DFT results

Formula & Space group & Case & Functional & Remark & Result \\
\hline
zinc-blende GaAs & F-43m & B on Ga's site next to Sn on Ga's site & DFT-HSE06 & - & net spin moment at charge +1 0 μ_B \\
4H-silicon carbide & P6_3mc & complex of beryllium on the silicon site and aluminum on the silicon site & DFT-HSE06 & - & net spin moment at charge -2 1 μ_B; net spin moment at charge -3 0 μ_B \\
2H-MoS2 & P63/mmc & Mo vacancy & DFT-HSE06 & - & net spin moment at charge -1 1 μ_B \\
monoclinic HfO2 & P21/c & C on O's site next to Lu on Hf's site & DFT-HSE06 & - & net spin moment at charge +3 0 μ_B; net spin moment at charge +2 1 μ_B; net spin moment at charge 0 1 μ_B; net spin moment at charge -3 0 μ_B \\
zinc-blende InP & F-43m & C on P's site next to a vacancy of P & DFT-HSE06 & - & net spin moment at charge +2 0 μ_B; net spin moment at charge 0 0 μ_B \\
monoclinic zirconia & P2_1/c & complex of carbon on the oxygen site and carbon on the oxygen site & DFT-HSE06 & a level of C_O–C_O may be missing & net spin moment at charge +4 0 μ_B; net spin moment at charge +2 0 μ_B; net spin moment at charge +1 1 μ_B; net spin moment at charge 0 0 μ_B; net spin moment at charge -2 0 μ_B; net spin moment at charge -4 0 μ_B \\
diamond cubic silicon & Fd-3m & complex of an interstitial carbon atom and substitutional gallium & DFT-HSE06 & - & net spin moment at charge 0 1 μ_B; net spin moment at charge -1 0 μ_B \\
wurtzite gallium nitride & - & complex of a gallium vacancy and carbon on the gallium site & DFT-HSE06 & another spin is within 0.1 eV & net spin moment at charge +2 2 μ_B; net spin moment at charge +1 1 μ_B \\
rutile germanium dioxide & P4_2/mnm & complex of gallium on the germanium site and aluminum on the germanium site & DFT-HSE06 & - & net spin moment at charge 0 2 μ_B; net spin moment at charge -1 1 μ_B; net spin moment at charge -2 0 μ_B \\
sinoite (disilicon dinitride oxide) & - & complex of a nitrogen vacancy and carbon on the nitrogen site & DFT-HSE06 & C_N–v_N(+1) can rearrange into a lower defect; C_N–v_N can rearrange into a lower defect & net spin moment at charge +1 1 μ_B \\
diamond (carbon) & - & complex of a carbon vacancy and substitutional aluminum & DFT-HSE06 & Al_C–v_C(-3) may not be converged & net spin moment at charge -3 0 μ_B \\
monoclinic IGZO & P2/m & complex of a gallium vacancy and a zinc antisite on the gallium site, alloy with ordered site occupancy & DFT-HSE06 & the host may rearrange around Zn_Ga–v_Ga(-1) & net spin moment at charge -1 1 μ_B \\
2H-WSe2 & P63/mmc & Cl on Se's site next to Mo on W's site & DFT-HSE06 & - & net spin moment at charge +1 0 μ_B; net spin moment at charge 0 1 μ_B \\
monoclinic ordered Hf0.5Zr0.5O2 & Pc & complex of tungsten on the hafnium site and aluminum on the hafnium site, alloy with ordered site occupancy & DFT-HSE06 & - & net spin moment at charge +2 1 μ_B; net spin moment at charge +1 0 μ_B; net spin moment at charge 0 1 μ_B; net spin moment at charge -1 2 μ_B; net spin moment at charge -2 3 μ_B \\
h-boron nitride & P6_3/mmc & complex of a nitrogen vacancy and a boron vacancy & DFT-HSE06 & the host may rearrange around v_B–v_N(-2) & net spin moment at charge -2 0 μ_B \\
diamond-cubic germanium & Fd-3m & complex of substitutional carbon and substitutional arsenic & DFT-HSE06 & - & net spin moment at charge +1 0 μ_B; net spin moment at charge 0 1 μ_B; net spin moment at charge -1 0 μ_B \\
cubic scandium oxide & Ia-3 & complex of silicon on the scandium site and nitrogen on the oxygen site & DFT-HSE06 & N_O–Si_Sc(+6) may not be converged; the host may rearrange around N_O–Si_Sc(+6) & net spin moment at charge +6 0 μ_B \\
zinc-blende SiGe & F-43m & Ga on Si's site next to Sn on Ge's site, an ordered alloy & DFT-HSE06 & - & net spin moment at charge -1 0 μ_B \\
wurtzite AlN & P63mc & Ca on Al's site next to Si on Al's site & DFT-HSE06 & - & net spin moment at charge +1 1 μ_B; net spin moment at charge 0 0 μ_B \\
bixbyite indium oxide & - & complex of hafnium on the indium site and gallium on the indium site & DFT-HSE06 & - & net spin moment at charge +1 0 μ_B \\
rutile tin dioxide & P4_2/mnm & complex of nitrogen on the oxygen site and gallium on the tin site & DFT-HSE06 & Ga_Sn–N_O(+4) may not be converged & net spin moment at charge +4 0 μ_B \\
zincite (zinc oxide) & - & complex of fluorine on the oxygen site and silver on the zinc site & DFT-HSE06 & - & net spin moment at charge +1 1 μ_B; net spin moment at charge 0 0 μ_B \\
2H-WS2 & P63/mmc & vacancy of S next to a vacancy of S & DFT-HSE06 & - & net spin moment at charge 0 0 μ_B; net spin moment at charge -1 1 μ_B \\
α-quartz SiO2 & P3221 & Ga on Si's site next to interstitial Li & DFT-HSE06 & Ga_Si–Li_i can rearrange into a lower defect & net spin moment at charge +1 1 μ_B; net spin moment at charge 0 0 μ_B \\
periclase (magnesium oxide) & - & complex of gallium on the magnesium site and fluorine on the oxygen site & DFT-HSE06 & - & net spin moment at charge +2 0 μ_B; net spin moment at charge 0 0 μ_B \\
alpha-alumina & R-3c & complex of hafnium on the aluminum site and carbon on the aluminum site & DFT-HSE06 & C_Al–Hf_Al(-3) has rearranged away from the named sites; the host may rearrange around C_Al–Hf_Al(-3) & net spin moment at charge -3 1 μ_B \\
cubic gallium antimonide & - & complex of an antimony vacancy and silicon on the antimony site & DFT-HSE06 & Si_Sb–v_Sb(-2) can rearrange into a lower defect; the host may rearrange around Si_Sb–v_Sb(-2); Si_Sb–v_Sb can rearrange into a lower defect & net spin moment at charge -2 0 μ_B \\
cuprite (cuprous oxide) & - & nitrogen on the oxygen site & DFT-HSE06 & - & net spin moment at charge +1 2 μ_B; net spin moment at charge 0 1 μ_B; net spin moment at charge -1 0 μ_B \\
zincblende zinc selenide & - & complex of nitrogen on the selenium site and lithium on the zinc site & DFT-HSE06 & - & net spin moment at charge -1 1 μ_B; net spin moment at charge -2 0 μ_B \\
hafnon (hafnium silicate) & - & lanthanum on the hafnium site & DFT-HSE06 & - & net spin moment at charge +1 2 μ_B; net spin moment at charge 0 1 μ_B; net spin moment at charge -1 0 μ_B \\
CaF2 & Fm-3m & vacancy of Ca next to interstitial F & DFT-HSE06 & the host may rearrange around v_Ca–F_i(+1); another spin is within 0.1 eV & net spin moment at charge +1 2 μ_B \\